{"compound": "SrZnSbF", "space_group": "P4/nmm", "method": "r2SCAN", "density [g/cm³]": 5.58, "energy above competing phases [meV/atom]": -9, "cohesive energy [eV/atom]": 3.65}
{"compound": "Ce2Co15Ga2", "space_group": "R-3m", "method": "r2SCAN", "density [g/cm³]": 8.74, "energy above competing phases [meV/atom]": 94, "cohesive energy [eV/atom]": 4.52, "states at Fermi level [per eV per atom]": 0.71}